Calculated properties

Calculations on Mo4NbZr (space group No. 164) (same cell size and shape as WNbMo4) with PET-OMat-S (machine-learned potential) (remark: without LO-TO splitting) yield a highest zone-center phonon of 284 cm⁻¹. With DFT (PBEsol), we obtain for CoB (cobalt monoboride) (space group No. 63) a lowest optical phonon at the zone centre (negative if imaginary) of 202.7 cm⁻¹. As measured, SnSe (orthorhombic distorted rock salt, Pnma) at ambient pressure has a density of 6.18 g/cm³ (300 K). Calculations on SnSe (tin(II) selenide) (space group No. 42) (at a pressure of 4 GPa) with rVV10 yield a lattice constant a of 5.942 Å, a lattice constant b of 12.27 Å, a lattice constant c of 5.942 Å, a density of 6.064 g/cm³, a mean distance to the nearest neighbour of 2.774 Å and a shortest distance from Se to its first shell of neighbours of 2.774 Å. With DFT (r2SCAN), we obtain for MgZn3Te4 (space group P3m1) a density of 5.086 g/cm³, a mean distance to the nearest neighbour of 2.664 Å, a lattice constant a of 4.372 Å, a lattice constant c of 14.42 Å and a mean distance from the Te site to its 4 nearest neighbours of 2.687 Å. With DFT-LDA, we obtain for RuTiLiSb (space group No. 216) (remark: without LO-TO splitting) a highest zone-center phonon of 421 cm⁻¹. Calculations on Ga2AlLa3Ca3Si3 (space group No. 5) with hybrid DFT (HSE06) yield a formation energy of -0.6 eV per atom. With DFT (PBEsol), we obtain for Sc2AlN3 (space group P-3m1) (+1.6% biaxial strain in the (0001) plane) a volume of 10 Å³ per atom. Calculations on Ru2TiGe (space group No. 225) with optB88-vdW yield a density of states within about 0.2 eV of the Fermi level of 0.062 states/eV per atom. Calculations on CaY4Ba (space group No. 123) with SevenNet-0 (machine-learned potential) (remark: without LO-TO splitting) yield a highest zone-center phonon of 125 cm⁻¹. Calculations on ZnBeSe2 (space group No. 156) (-4.5% strain applied along the [0001] axis) with hybrid DFT (HSE06) yield a theoretical band gap of 3.6 eV. Calculations on Sn3Ca2O8 (space group No. 12) (+1% strain applied along the [010] axis) with DFT (PBEsol) yield a static dielectric constant of 10. With DFT (PBEsol), we obtain for V2SiO5 (space group No. 141) (-3% strain applied along the [001] axis) a density of states within about 0.4 eV of the Fermi level of 0.593 states/eV per atom, a spin polarisation near the Fermi level of 78.42 %, a largest spin moment on one atom of 1.432 μB, an energy relative to the unstrained cell of 5.321 meV/atom and a uniaxial stress, positive in tension of -5.093 GPa. With mBEEF, we obtain for CdHg2Zn2S5 (space group Imm2) (on the lattice of CdHg2Zn2Se5) a theoretical smallest direct gap of 0.712 eV. With PET-OMat-S (machine-learned potential), we obtain for Ru3Sc3BP2 (space group No. 189) an elastic constant C44 of 120.3 GPa, a Poisson's ratio (Hill average) of 0.236, a longitudinal speed of sound in a polycrystal of 6.989 km/s, a transverse speed of sound in a polycrystal of 4.110 km/s and an elastic Debye temperature of 560.2 K. As measured, AgAlS2 (chalcopyrite, I-42d) has a band gap of 3.13 eV. With DFT (PBEsol), we obtain for AgAlS2 (silver aluminum disulfide) (space group No. 156) a theoretical band gap of 1.8 eV. Calculations on NbMo2C2 (space group R-3m) with hybrid DFT (HSE06) yield an elastic constant C33 of 503.7 GPa, an elastic constant C44 of 68.11 GPa, a Poisson's ratio (Hill average) of 0.326, a longitudinal speed of sound in a polycrystal of 7.333 km/s, a transverse speed of sound in a polycrystal of 3.727 km/s and an elastic Debye temperature of 546.8 K. Calculations on Zn3PbSe3Te (space group No. 160) with hybrid DFT (HSE06) yield a formation energy of -0.6 eV per atom. Calculations on NiHfC (space group No. 189) with DFT (PBEsol) (remark: without LO-TO splitting) yield a highest zone-center phonon of 468 cm⁻¹. With rVV10, we obtain for SnZrVSe6 (space group No. 146) a lowest optical phonon at the zone centre (negative if imaginary) of 48.48 cm⁻¹. With OFR2, we obtain for SrMg6Al2 (space group P4/mmm) a density of states within about 0.2 eV of the Fermi level of 0.388 states/eV per atom. With DFT (PBEsol), we obtain for Zn2SiO4 (zinc silicate) (space group No. 121) (at a pressure of 3 GPa) (remark: without LO-TO splitting) a highest zone-center phonon of 910 cm⁻¹. With r2SCAN+D3(BJ), we obtain for AuSeH (space group No. 2) (remark: doubtful: the gap is so narrow that the bands may be crossed or inverted) a theoretical band gap of 0.1 eV. Calculations on Mo2B (dimolybdenum boride) (space group No. 162) with MS-PBEl yield a density of states within about 0.4 eV of the Fermi level of 0.511 states/eV per atom. With rVV10, we obtain for Sn2S3Te (space group No. 164) (remark: without LO-TO splitting) a highest zone-center phonon of 277 cm⁻¹. Calculations on CoLaP (space group No. 109) with hybrid DFT (HSE06) (remark: doubtful: a missing or small moment may come from starting with too little spin, or none) yield a formation energy of -0.9 eV per atom. With DFT (r2SCAN), we obtain for AlIn3AsSb3 (space group No. 38) a volume of 32 Å³ per atom. With DFT (r2SCAN), we obtain for FePt (iron platinum) (space group No. 123) (same cell size and shape as TaPt) (remark: without LO-TO splitting) a highest zone-center phonon of 141 cm⁻¹. Calculations on AlCo2Fe2 (space group No. 166) with EAM (force field) yield an elastic constant C44 of 59.12 GPa, a Poisson's ratio (Hill average) of 0.307, a longitudinal speed of sound in a polycrystal of 5.850 km/s, a transverse speed of sound in a polycrystal of 3.090 km/s and an elastic Debye temperature of 448.2 K. With DD-RSH-CAM, we obtain for MgZnTe2 (space group P-4m2) (+0.5% biaxial strain in the (100) plane) a theoretical band gap of 2.7 eV. Calculations on GaInNAs (space group Pmn21) with r2SCAN+SOC yield a density of states within about 0.2 eV of the Fermi level of 0.015 states/eV per atom. With DFT (PBEsol), we obtain for GaIn2Sc3N6 (space group No. 164) a long-wavelength refractive index (mean over directions) of 3.018 and a birefringence (extraordinary less ordinary index) of -0.072. With DFT (PBEsol), we obtain for AlGaMn4 (space group No. 65) (biaxially strained by -3.6% in the (001) plane) a volume of 11 Å³ per atom.